DFT results

gas-phase abstraction Mo((CH3)3CN)2Cl2 + SiH3 → Mo((CH3)3CN)2Cl + SiH3Cl; ωB97X-D3(BJ); Hirshfeld charge on the Mo in the first product: 0.64 e; Si-Cl distance (new bond in the second product): 2.05 Å; Si-Cl Mayer bond order (new bond in the second product): 1.13; Hirshfeld charge on the Si in the second product: 0.34 e
transition state in the aqueous oxidation of the Si-Si bond of SiH(SiH3)2-SiH3 (a cluster model of silicon) by H2O2 with H3O⁺, 3 further explicit waters, etchant at 1 mol/L, its parts already together, one-step oxidation; at this point: 2 Si-O bonds form, Si-Si breaks, O-O breaks and 3 H transfers; B3LYP-D4/C-PCM; Si-Si distance (bond to the leaving group): 2.408 Å; magnitude of the imaginary frequency: 316 cm-1; Si-O distance (forming bond): 2.677 Å; angle between the forming bond and the bond to the leaving group: 44 degrees
Cl-for-O substitution in amorphous In-Zn oxide with 5 In to every 1 Zn, averaged over sites, Fermi level at EC, chemical potentials from ½Cl₂ and ½O₂; HSE06 (remark: a learned potential made the glass; not checked against measurements; some sites trap no further electrons); formation energy (charge +1): 0.71 eV
Au/Pd(111) (single adatom, B step, triangular microfacet); transition-state theory on r²SCAN+rVV10 with PBEsol's prefactor (remark: this method missed its lab check on barriers; the slab's magnetism may be an artefact; only a scale, as the barrier is under 3 kT); rate per path of hopping on the terrace (250 °C): 9e+10 s⁻¹; rate per path of hopping on the terrace (400 °C): 1.6e+11 s⁻¹
interstitial nitrogen in the Σ5 (310)[001] symmetrical tilt grain boundary of face-centred cubic Cu, 0.20 nm² of boundary per N atom, tensile test along the boundary normal at T = 0 K, in-plane lattice constants held fixed, 40-site bicrystal, shortest in-plane dimension 3.6 Å, boundary separation 12 Å; PBEsol (remark: not checked against measurements; usually a few % past an instability); ideal tensile strength (the highest normal stress): 14.4 GPa
sublimation Mn2(C4H14NSi2)4(s) → Mn2(C4H14NSi2)4(g) (C4H14NSi2 has SMILES C[SiH](C)[N-][SiH](C)C), molecular crystal, space group P1̄, Z = 1 in the primitive cell; rev-vdW-DF2 (remark: this method missed its lab check on differences between like compounds; the crystal's bond lengths may be wrong, to judge by measurements); change in zero-point energy on sublimation: -3.8 kJ/mol
MgO (magnesium oxide) (No. 225), Nb(Mg), charge state 0, S = 3/2, approximately Oh symmetry; r²SCAN on HSE06 geometries; net spin on all the Mg atoms: 0.14 electrons; net spin on all the Nb atoms: 2.18 electrons; net spin on all the O atoms: 0.67 electrons
HfO₂ (hafnium oxide) (No. 29), F(O)-Sr(Hf) complex, charge 0, spin 1/2, on the O site with 3 Hf at a mean 2.10 Å, about C1 symmetry, nucleus: Sr with 7 O at 2.31 to 3.04 Å and 1 F at 2.44 Å, part of the defect, 2.33 Å from the atom with the most spin; DD-PBE0 on HSE06 geometries (remark: this charge is never the stable one; the electron may be partly the host's own); quadrupole coupling eQVzz/h of ⁸⁷Sr: -72.0 MHz; net spin on the atom (in its Voronoi cell): 0.022 electrons
PtAl₂ (platinum dialuminide) (No. 225), bismuth diffusing by the vacancy mechanism, substitutional on the Al site, paired with V_Al; PBEsol on r²SCAN geometries (remark: the same calculation in r2SCAN missed its lab check); activation energy of diffusion at a fixed vacancy concentration: 0.46 eV
Ir (iridium) (No. 225), cleavage along a (111) plane doped with La at Ir sites, Γ_La = 3.91 nm⁻² (1 per 4 primitive 2D cells), cell charge q = 0, cleaved between atomic planes spaced by 2.22 Å; r²SCAN (remark: r2SCAN probably overstates the clean faces' magnetism); largest atomic magnetic moment (rigidly separated, far apart): 0.33 μB
bare (100) face of TiN, Cl atom (in Cl3Si; bonded to Si, and to Ti of the surface; one of 2 alike) of the adsorbed product of the step SiCl3* → SiCl2* + Cl* (earlier: Si2Cl6 dissociates at its bond to SiCl3; SiCl3 = trichlorosilyl), θ = 0.86 nm⁻²; r²SCAN on r²SCAN+rVV10 geometries (remark: the program warned about the relaxation's electronic state; the product may have lower forms); Bader charge of Cl (ground state): -0.74 e; Bader charge of Cl (with the core hole, counting its charge): -0.07 e; adsorbate's gain of Bader electrons with the core hole (which overstates the charge transfer): 0.53
the aqueous cleavage of the In-O bond of In(OH)2(H2O)-OIn(OH)2(H2O) (a cluster model of In2O3) by H2O2 (keeping its O-O bond), 3 further explicit waters, etchant at 1 mol/L, an alternative to the lowest path found, a path on which the metal first binds the new group; ωB97M-V/SMD//B3LYP-D4 (remark: this method missed its lab check; the metal has fewer neighbors than in many solids, so may react far more easily than its film; the metal may hold too few waters; ωB97M-V's barriers on metals are below measured ones; forms with a further bridge, which can be much lower, were left out); Gibbs energy barrier at 25 °C (largest rise from the reactants or any minimum reached first): 42.7 kJ/mol
added Sn atom in a-Mo₂C, largest interstitial voids as initial sites, relaxed, arithmetic mean over sites; r²SCAN (remark: not checked against measurements; a learned potential made the glass); solution energy (against bulk Sn): 2.20 eV
tetragonal strontium titanate (No. 140), Rh(Ti), total magnetic moment 1 μB for q = 0 and 0 μB for q = -1; DD-r²SCAN (remark: depends on the cell's size; may include a distortion of the host itself; from an extrapolated curve; such barriers missed their lab check, and real ones can be far lower); classical capture barrier from the configuration-coordinate curves (hole capture at charge -1): 0.14 eV
Rh (rhodium) (No. 225), Cu_Rh-O_i pair, 108-site supercell, pair separation 3.17 Å, 2 common host neighbors, O coordinated by 4 Rh; PBEsol on rescaled r²SCAN geometries (remark: not checked against measurements); binding energy (positive if they attract): 0.050 eV
adsorbed SiH₃SiH₂SiH₂ on the Si-terminated tetragonal-phase MoSi₂(112) slab with a preadsorbed (CH₃)₃CN coverage of 2.4 nm⁻², supercell area of 1.65 nm²; optB88-vdW//rev-vdW-DF2 (remark: the same calculation in rev-vdW-DF2 missed its lab check on clean surfaces); formation energy (against SiH4(g) and H2(g)): -0.50 eV
the aqueous cleavage of the Si-O bond of SiF3-OSi(OSiH3)3 (a cluster model of SiO2) by water (helped by H3PO4), 3 further explicit waters, etchant at 1 mol/L, associative path; B3LYP-D4/C-PCM (remark: this method missed its lab check); Gibbs energy rise at 25 °C (between the two points that set ωB97M-V's barrier): 26.3 kJ/mol
aqueous-phase Ge–Ge cleavage reaction of Ge(OH)₂F-GeH₃ (a cluster model for Ge) with HF, 3 added explicit waters, c(etchant) = 1 mol/L, along the associative path; PBE0-D3(BJ)/SMD//B3LYP-D4 (remark: this method missed its lab check); Gibbs energy of the reactant complex relative to the separated reactants (25 °C): 16.9 kJ/mol; Gibbs energy of the first transition state relative to the separated reactants (Ge-F forms and 2 H transfers, 25 °C): 53.2 kJ/mol; Gibbs energy of the first intermediate relative to the separated reactants (adduct, 25 °C): 22.2 kJ/mol; Gibbs energy of the second transition state relative to the separated reactants (Ge-Ge breaks and H transfer, 25 °C): 170.7 kJ/mol; Gibbs energy of the second intermediate relative to the separated reactants (with the bond broken and a new group on the center, 25 °C): 160.7 kJ/mol; Gibbs energy of the product complex relative to the separated reactants (25 °C): 33.8 kJ/mol
ZnF₂(101) surface, reaction Zn(hfac)* + F* → Zn vacancy + ZnF(hfac)(g) at a top Zn atom (originally bonded to 5 F), 1.32 nm² supercell; RPBE//r²SCAN+rVV10 (remark: not checked against measurements); desorption energy of the etch product: 1.34 eV
polar o-HfO₂ with 6.25% of the cations replaced by Ag and 4.69% of the O sites left vacant as compensation, cell relaxed to zero stress, single Hf₃₀Ag₂O₆₁ SQS, lowest-energy polarization inversion path found with no imposed uniformity, 32 f.u.; HSE06 on r²SCAN+rVV10 geometries; calculated band gap (at the transition state): 4.22 eV
α-cristobalite SiO₂(101) with a single-silanol density of 4.9 nm⁻², reaction O-BCl2* + N2H4 → O-BCl(NHNH2)* + HCl (co-reactant's ligand exchange; following O-H* + BCl3 → O-BCl2* + HCl; the grafted B is bonded to one O of the surface), cell area 1.63 nm²; RPBE//r²SCAN+rVV10 (remark: not checked against measurements); adsorption energy before reaction (negative if bound): -1.04 eV; reaction energy (from the separated reactants to the separated products): -0.31 eV; reaction energy (from the separated reactants to the separated products, at the best site found): -0.58 eV
Ni₃Sn₄ intermetallic (No. 12); r²SCAN + Boltzmann transport (remark: this method missed its lab check); electron mean free path at 295 K, as ρλ over the phonon-limited resistivity (xx, along a): 10.4 nm; electron mean free path at 295 K, as ρλ over the phonon-limited resistivity (yy, along b): 11.2 nm; electron mean free path at 295 K, as ρλ over the phonon-limited resistivity (zz): 10.4 nm; current-weighted electron mean free path at 295 K (xx, along a): 11.6 nm; current-weighted electron mean free path at 295 K (yy, along b): 12.4 nm; current-weighted electron mean free path at 295 K (zz): 11.3 nm
H/Si(100)-(2×1) at 1 ML coverage (one H on each dimerized Si), band of the antisymmetric Si-O stretch of O bonded to C and Si (mixed with the O-C stretch of CH3 bonded to O; one mode per cell) at the reacting site after the step Si-H* + Si(nPr)(OMe)3 → Si-Si(nPr)(OMe)2* + MeOH, 1.2 nm² surface cell; r²SCAN+rVV10 (remark: the product may have lower forms); mean length of the stretching bonds: 1.647 Å; Cartesian force constant between the bond's two atoms (along the bond): 23.3 eV/Å²; share of the named motion in the band: 58 %
oxygen vacancy with incorporated nitrogen near the interface between amorphous SiO₂ and the amorphous InGaZnO₄ beneath it, distance from interface 2 into the amorphous InGaZnO₄: 2.2 Å; r²SCAN (remark: one site in one model; the glass itself may hold the carrier; the passivant doesn't stay bonded at the defect; includes a wider rearrangement of the stack; an unsure charge correction; the same calculation in HSE06 missed its lab check); transition level above valence band of amorphous InGaZnO4 (+5/+4): 0.63 eV; transition level above valence band of amorphous InGaZnO4 (+4/0): 0.93 eV